First-principles data

compound; symmetry; method; result
FeBi3O7; P2_1; r2SCAN+U; "rms displacement along one axis at 298 K (Bi) 0.082 Å; rms displacement along one axis at 298 K (Fe) 0.080 Å; rms displacement along one axis at 298 K (O) 0.100 Å"
NaPr2(SO4)2F3; C2/c; DFT-r2SCAN; "rms displacement along one axis at 298 K (Na) 0.135 Å; rms displacement along one axis at 298 K (Pr) 0.071 Å; rms displacement along one axis at 298 K (S) 0.072 Å; rms displacement along one axis at 298 K (O) 0.104 Å; rms displacement along one axis at 298 K (F) 0.102 Å"
Ca3Ga2Si3O12; Ia-3d; DFT-r2SCAN; "rms displacement along one axis at 298 K (Ca) 0.071 Å; rms displacement along one axis at 298 K (Ga) 0.060 Å; rms displacement along one axis at 298 K (Si) 0.055 Å; rms displacement along one axis at 298 K (O) 0.068 Å"
Rh3GdC; Pm-3m; DFT-r2SCAN; "rms displacement along one axis at 298 K (Gd) 0.072 Å; rms displacement along one axis at 298 K (Rh) 0.076 Å; rms displacement along one axis at 298 K (C) 0.079 Å"
Nb7B6C3; Cmmm; DFT-r2SCAN; "rms displacement along one axis at 298 K (Nb) 0.049 Å; rms displacement along one axis at 298 K (B) 0.060 Å; rms displacement along one axis at 298 K (C) 0.058 Å"
KHSeO3; P-1; DFT-r2SCAN; "rms displacement along one axis at 298 K (K) 0.143 Å; rms displacement along one axis at 298 K (H) 0.177 Å; rms displacement along one axis at 298 K (Se) 0.123 Å; rms displacement along one axis at 298 K (O) 0.148 Å"
Sm2O2Se; P-3m1; DFT-r2SCAN; "rms displacement along one axis at 298 K (Sm) 0.065 Å; rms displacement along one axis at 298 K (O) 0.077 Å; rms displacement along one axis at 298 K (Se) 0.075 Å"
M'-type TaTbO4; -; DFT-r2SCAN; "rms displacement along one axis at 298 K (Tb) 0.061 Å; rms displacement along one axis at 298 K (Ta) 0.055 Å; rms displacement along one axis at 298 K (O) 0.076 Å"
Al2CO; Pna2_1; DFT-r2SCAN; "rms displacement along one axis at 298 K (Al) 0.064 Å; rms displacement along one axis at 298 K (C) 0.066 Å; rms displacement along one axis at 298 K (O) 0.066 Å"
ordered Ga0.2Al0.8Sb; Imm2; r2SCAN+rVV10; "rms displacement along one axis at 298 K (Ga) 0.107 Å; rms displacement along one axis at 298 K (Al) 0.105 Å; rms displacement along one axis at 298 K (Sb) 0.098 Å"
tetragonal inverse spinel SnMg2O4; -; DFT-r2SCAN; "rms displacement along one axis at 298 K (Mg) 0.071 Å; rms displacement along one axis at 298 K (Sn) 0.058 Å; rms displacement along one axis at 298 K (O) 0.070 Å"
CdAg2SiTe4; I-42m; r2SCAN+rVV10; "rms displacement along one axis at 298 K (Ag) 0.192 Å; rms displacement along one axis at 298 K (Cd) 0.161 Å; rms displacement along one axis at 298 K (Si) 0.115 Å; rms displacement along one axis at 298 K (Te) 0.139 Å"
ScRa2O3F; I4mm; DFT-r2SCAN; "rms displacement along one axis at 298 K (Ra) 0.084 Å; rms displacement along one axis at 298 K (Sc) 0.074 Å; rms displacement along one axis at 298 K (O) 0.097 Å; rms displacement along one axis at 298 K (F) 0.122 Å"
Na2PdH4; I4/mmm; DFT-r2SCAN; "rms displacement along one axis at 298 K (Na) 0.150 Å; rms displacement along one axis at 298 K (Pd) 0.121 Å; rms displacement along one axis at 298 K (H) 0.195 Å"
double perovskite Ca2NaIO6; -; DFT-r2SCAN; "rms displacement along one axis at 298 K (Na) 0.095 Å; rms displacement along one axis at 298 K (Ca) 0.087 Å; rms displacement along one axis at 298 K (I) 0.061 Å; rms displacement along one axis at 298 K (O) 0.094 Å"
ThCN; C2/m; DFT-r2SCAN; "rms displacement along one axis at 298 K (Th) 0.065 Å; rms displacement along one axis at 298 K (C) 0.109 Å; rms displacement along one axis at 298 K (N) 0.080 Å"
ordered TiGe1.5Si0.5; C222_1; DFT-r2SCAN; "rms displacement along one axis at 298 K (Ti) 0.062 Å; rms displacement along one axis at 298 K (Ge) 0.073 Å; rms displacement along one axis at 298 K (Si) 0.078 Å"
CrLaO4; I4_1/amd; r2SCAN+U; "rms displacement along one axis at 298 K (La) 0.082 Å; rms displacement along one axis at 298 K (Cr) 0.080 Å; rms displacement along one axis at 298 K (O) 0.114 Å"
Ta2CoO6; P4_2/mnm; r2SCAN+U; "rms displacement along one axis at 298 K (Co) 0.071 Å; rms displacement along one axis at 298 K (Ta) 0.075 Å; rms displacement along one axis at 298 K (O) 0.076 Å"
ZnTi2N MAX phase; -; DFT-r2SCAN; "rms displacement along one axis at 298 K (Ti) 0.059 Å; rms displacement along one axis at 298 K (Zn) 0.106 Å; rms displacement along one axis at 298 K (N) 0.063 Å"
B2 CuSc; Pm-3m; DFT-r2SCAN; "rms displacement along one axis at 298 K (Sc) 0.088 Å; rms displacement along one axis at 298 K (Cu) 0.125 Å"
Nb2SnC MAX phase; P63/mmc; DFT-r2SCAN; "rms displacement along one axis at 298 K (Nb) 0.061 Å; rms displacement along one axis at 298 K (Sn) 0.074 Å; rms displacement along one axis at 298 K (C) 0.070 Å"
Ba4RbSb3O; I4/mcm; r2SCAN+rVV10; "rms displacement along one axis at 298 K (Rb) 0.159 Å; rms displacement along one axis at 298 K (Ba) 0.117 Å; rms displacement along one axis at 298 K (Sb) 0.115 Å; rms displacement along one axis at 298 K (O) 0.122 Å"
FeTa2B2; P4/mbm; DFT-r2SCAN; "rms displacement along one axis at 298 K (Ta) 0.045 Å; rms displacement along one axis at 298 K (Fe) 0.055 Å; rms displacement along one axis at 298 K (B) 0.062 Å"
MgSc3C; Pm-3m; DFT-r2SCAN; "rms displacement along one axis at 298 K (Sc) 0.080 Å; rms displacement along one axis at 298 K (Mg) 0.093 Å; rms displacement along one axis at 298 K (C) 0.077 Å"
NbSbO5; C2/c; DFT-r2SCAN; "rms displacement along one axis at 298 K (Nb) 0.073 Å; rms displacement along one axis at 298 K (Sb) 0.053 Å; rms displacement along one axis at 298 K (O) 0.090 Å"
TiAg2I6O18; R-3; DFT-r2SCAN; "rms displacement along one axis at 298 K (Ag) 0.187 Å; rms displacement along one axis at 298 K (Ti) 0.108 Å; rms displacement along one axis at 298 K (I) 0.102 Å; rms displacement along one axis at 298 K (O) 0.127 Å"
Al2O3; C2/m; DFT-r2SCAN; "rms displacement along one axis at 298 K (Al) 0.069 Å; rms displacement along one axis at 298 K (O) 0.077 Å"
CeRbTe2; R-3m; r2SCAN+rVV10; "rms displacement along one axis at 298 K (Rb) 0.144 Å; rms displacement along one axis at 298 K (Ce) 0.107 Å; rms displacement along one axis at 298 K (Te) 0.114 Å"
Fe2VSi; Fm-3m; DFT-r2SCAN; "rms displacement along one axis at 298 K (Fe) 0.060 Å; rms displacement along one axis at 298 K (V) 0.056 Å; rms displacement along one axis at 298 K (Si) 0.062 Å"
TlFe3(SO4)2(OH)6; R-3m; r2SCAN+U; "rms displacement along one axis at 298 K (Tl) 0.121 Å; rms displacement along one axis at 298 K (Fe) 0.084 Å; rms displacement along one axis at 298 K (H) 0.160 Å; rms displacement along one axis at 298 K (S) 0.084 Å; rms displacement along one axis at 298 K (O) 0.106 Å"
ScIn(PO4)2; I-4m2; DFT-r2SCAN; "rms displacement along one axis at 298 K (Sc) 0.064 Å; rms displacement along one axis at 298 K (In) 0.062 Å; rms displacement along one axis at 298 K (P) 0.059 Å; rms displacement along one axis at 298 K (O) 0.081 Å"